{"formula": "a-InGaZnO₄ (low density, 4.75 g/cc)", "case": "O atom (bonded to 1 In, 1 Ga and 1 Zn; 3.01 Å from the defect) at an O vacancy holding one H (charge +1; as H on metal; the missing O was bonded to 2 In and 1 Ga; nearest metals Ga at 1.9 Å, In at 2.1 Å, In at 2.5 Å, Ga at 3.3 Å and In at 3.7 Å)", "xc": "r2SCAN", "remark": "such values missed their lab check; a learned potential made the glass", "quadrupole coupling C_Q of ¹⁷O [MHz]": 5.77, "field-gradient asymmetry η": 0.35}